| Compound | Space group | Case | Theory | Remark | Result |
|---|---|---|---|---|---|
| AlAs8Ga7 | F-43m | Mg_i, an ordered alloy, with the pure elements as reservoirs | rev-vdW-DF2 with HSE06 band edges | a lower state may be missing; not checked against measurements | defect formation energy at mid-gap 1.29 eV; q minimizing the formation energy E_f(q) at EF = Eg/2 above the VBM 2 e |
| 1T-HfS2 | P-3m1 | Bi on S's site, in the growth that favours it most, with chemical potentials relative to the elements of 0 eV for Bi and -1.85 eV for S | r²SCAN+rVV10 with HSE06 band edges | not checked against measurements | defect formation energy at mid-gap 1.69 eV |
| Al7GaN8 | Cm | Pb_Al, an ordered alloy, on the 2a site with 4 N neighbours at a mean 1.90 Å, with the pure elements as reservoirs | r²SCAN with HSE06 band edges | not checked against measurements | defect formation energy at mid-gap 6.41 eV; q minimizing the formation energy E_f(q) at EF = Eg/2 above the VBM 1 e |
| zinc-blende BP | - | Er-for-B substitution, Δμ_i = 0 for all elements, relative to the elemental phases | rev-vdW-DF2 with HSE06 band edges | not converged with the cell's size; the guest's 4f shell is frozen; not checked against measurements | defect formation energy at mid-gap 5.02 eV; q minimizing the formation energy E_f(q) at EF = Eg/2 above the VBM 0.00 e |
| HfO4Zr | P-1 | K_Zr, an ordered alloy, with the pure elements as reservoirs | r²SCAN with HSE06 band edges | not checked against measurements | defect formation energy at mid-gap 9.17 eV; q minimizing the formation energy E_f(q) at EF = Eg/2 above the VBM -3 e |
| MgSe2Zn | P-4m2 | W_Mg, an ordered alloy, with the pure elements as reservoirs | HSE06 | a hybrid suits this metal reservoir poorly; not checked against measurements | defect formation energy at mid-gap 5.12 eV; q minimizing the formation energy E_f(q) at EF = Eg/2 above the VBM 1 e; formation energy at the VBM for charge state +2 2.20 eV; formation energy at the VBM for charge state +1 3.64 eV; formation energy at the VBM for charge state 0 5.80 eV |
| InAl3As4 | P-43m | F on As's site, an ordered alloy, with the pure elements as reservoirs | HSE06 | not checked against measurements | defect formation energy at mid-gap -1.43 eV; q minimizing the formation energy E_f(q) at EF = Eg/2 above the VBM 0.00 e; formation energy at the VBM for charge state +2 -2.72 eV; formation energy at the VBM for charge state 0 -1.43 eV; formation energy at the VBM for charge state -2 2.51 eV |
| BiSbTe3 | No. 10 | substitutional iridium impurity at the bismuth site, chemically ordered alloy, elemental reservoirs (Δμi = 0 for all species) | HSE06 | an unsure finite-size correction; a hybrid suits this metal reservoir poorly; not checked against measurements | defect formation energy at mid-gap 0.19 eV; q minimizing the formation energy E_f(q) at EF = Eg/2 above the VBM 0.00 e; formation energy at the VBM for charge state 0 0.19 eV |
| wurtzite CdSe | P6_3mc | K_i, with the pure elements as reservoirs | rev-vdW-DF2 with HSE06 band edges | a lower state may be missing; not checked against measurements | defect formation energy at mid-gap -1.06 eV; q minimizing the formation energy E_f(q) at EF = Eg/2 above the VBM 1 e |
| AlGaSb2 | P-4m2 | O_i, an ordered alloy, with the pure elements as reservoirs | rev-vdW-DF2 with HSE06 band edges | a lower state may be missing; not checked against measurements | defect formation energy at mid-gap -1.97 eV; q minimizing the formation energy E_f(q) at EF = Eg/2 above the VBM 0.00 e |
| cubic La2O3 | Ia-3 | Ag_La, on the 24d site with 6 O neighbours at a mean 2.45 Å, in the growth that favours it most, with chemical potentials relative to the elements of 0 eV for Ag and -7.53 eV for La | r²SCAN with HSE06 band edges | not checked against measurements | defect formation energy at mid-gap 1.40 eV |
| AlInP2 | P-4m2 | Cu_i, with the pure elements as reservoirs | rev-vdW-DF2 with HSE06 band edges | a lower state may be missing; not checked against measurements | defect formation energy at mid-gap 1.19 eV; q minimizing the formation energy E_f(q) at EF = Eg/2 above the VBM 1 e |
| Zn4SeS3 | P-43m | K on Zn's site, an ordered alloy, with the pure elements as reservoirs | r²SCAN with HSE06 band edges | not converged with the cell's size; not checked against measurements | defect formation energy at mid-gap 1.40 eV; q minimizing the formation energy E_f(q) at EF = Eg/2 above the VBM -1 e |
| Al2AsSb | P-4m2 | Ni_Al, an ordered alloy, with the pure elements as reservoirs | r²SCAN+rVV10 with HSE06 band edges | not checked against measurements | defect formation energy at mid-gap 1.78 eV; q minimizing the formation energy E_f(q) at EF = Eg/2 above the VBM -1 e |
| wurtzite BeO | - | Ag_i, with the pure elements as reservoirs | r²SCAN with HSE06 band edges | a lower state may be missing; not checked against measurements | defect formation energy at mid-gap 11.04 eV; q minimizing the formation energy E_f(q) at EF = Eg/2 above the VBM 1 e |
| rhombohedral LaAlO3 | R-3c | Rh on La's site, with the pure elements as reservoirs | rev-vdW-DF2 with HSE06 band edges | not checked against measurements | defect formation energy at mid-gap 9.87 eV; q minimizing the formation energy E_f(q) at EF = Eg/2 above the VBM -1 e |
| Al7BN8 | Cm | interstitial K, an ordered alloy, with the pure elements as reservoirs | HSE06 | a lower state may be missing; not checked against measurements | defect formation energy at mid-gap 5.52 eV; q minimizing the formation energy E_f(q) at EF = Eg/2 above the VBM 1 e; formation energy at the VBM for charge state +1 3.00 eV |
| Al7InN8 | Cm | Pt_Al, an ordered alloy, on the 2a site with 4 N neighbours at a mean 1.91 Å, with the pure elements as reservoirs | HSE06 | a hybrid suits this metal reservoir poorly; not checked against measurements | defect formation energy at mid-gap 7.31 eV; q minimizing the formation energy E_f(q) at EF = Eg/2 above the VBM 0.00 e; formation energy at the VBM for charge state +2 5.60 eV; formation energy at the VBM for charge state +1 5.99 eV; formation energy at the VBM for charge state 0 7.31 eV; formation energy at the VBM for charge state -1 9.74 eV |
| AlGa3P4 | P-43m | As_i, an ordered alloy, with the pure elements as reservoirs | rev-vdW-DF2 with HSE06 band edges | a lower state may be missing; the guest may have taken a host atom's site; not checked against measurements | defect formation energy at mid-gap 3.81 eV; q minimizing the formation energy E_f(q) at EF = Eg/2 above the VBM 1 e |
| Al3InP4 | P-43m | Ba_In, an ordered alloy, with the pure elements as reservoirs | r²SCAN with HSE06 band edges | not converged with the cell's size; not checked against measurements | defect formation energy at mid-gap 1.77 eV; q minimizing the formation energy E_f(q) at EF = Eg/2 above the VBM -1 e |
| Al8As7Sb | F-43m | Ca_Al, an ordered alloy, on the 16e site with 4 As neighbours at a mean 2.48 Å, with the pure elements as reservoirs | r²SCAN with HSE06 band edges | not checked against measurements | defect formation energy at mid-gap 0.15 eV; q minimizing the formation energy E_f(q) at EF = Eg/2 above the VBM -1 e |
| Al3GaP4 | P-43m | Pb_Al, an ordered alloy, with the pure elements as reservoirs | HSE06 | a lower state may be missing; not checked against measurements | defect formation energy at mid-gap 2.37 eV; q minimizing the formation energy E_f(q) at EF = Eg/2 above the VBM 1 e; formation energy at the VBM for charge state +1 1.21 eV; formation energy at the VBM for charge state 0 3.10 eV; formation energy at the VBM for charge state -1 5.36 eV |
| tetragonal BaO3Ti | - | Pd_Ti, with the pure elements as reservoirs | HSE06 | the perfect host is probably unstable at 0 K; a hybrid suits this metal reservoir poorly; not checked against measurements | defect formation energy at mid-gap 9.17 eV; q minimizing the formation energy E_f(q) at EF = Eg/2 above the VBM -1 e; formation energy at the VBM for charge state 0 9.29 eV; formation energy at the VBM for charge state -1 10.84 eV; formation energy at the VBM for charge state -2 12.55 eV |
| Aurivillius-phase SrBi2Ta2O9 | Cmc21 | B on Sr's site, with the pure elements as reservoirs | rev-vdW-DF2 with HSE06 band edges | not checked against measurements | defect formation energy at mid-gap 2.85 eV; q minimizing the formation energy E_f(q) at EF = Eg/2 above the VBM 1 e |